Simulation summary

TaNb3S8 (P-6m2) by GFN1-xTB (tight binding) (remark: doubtful: it relaxed to a cell whose proportions differ from the given one's by over 8%) -> density of states N(E) averaged over approximately EF ± 0.4 eV 0.903 states/eV per atom
SnPb2Sb2Te6 (R3m, rhombohedral) by r2SCAN -> density of states N(E) averaged over approximately EF ± 0.4 eV 0.214 states/eV per atom
RuCo2IrSi8 (Pmmm, orthorhombic) by r²SCAN+rVV10 -> density of states N(E) averaged over approximately EF ± 0.4 eV 0.322 states/eV per atom
NbMn2Al (Fm-3m, cubic), ferromagnetically ordered by WC -> density of states N(E) averaged over approximately EF ± 0.4 eV 0.769 states/eV per atom, spin polarization near the Fermi level -76.22 %, largest on-site spin moment 1.180 Bohr magnetons